{"compound": "TiRh3In2", "space_group": "No. 123", "method": "MACE-MPA-0 (machine-learned potential)", "K_0 [GPa]": 134}